Simulation summary

1. tetragonal MgC2 in P4_2/mnm, tetragonal, As_{Mg}, 1 in 16: PBEsol+SOC total spin magnetic moment of the cell 0.997 μ_B, max. atomic spin moment ms 0.327 μ_B, maximum on-site orbital magnetic moment (absolute value) 0.009 μ_B
2. NaScGe2O6 in C2/c: r2SCAN meta-GGA ΔHf -2.43 eV per atom
3. hexagonal Pd6Cu2Ge in P-62m, hexagonal, V_{Pd}^0 (12-fold site), 27-atom cell, from the pure elements: r2SCAN+D3(BJ) (remark: doubtful: it includes the strain energy of another functional's geometry) ΔEf 1.60 eV
4. CoCu2Al4 in R-3m, (11-20) surface, 6.9 Å film: GGA-PBEsol density of states within about 0.2 eV of the Fermi energy 0.579 states/eV per atom, spin polarisation in the vicinity of the Fermi level -20.60 %, max. atomic spin moment ms 1.157 μ_B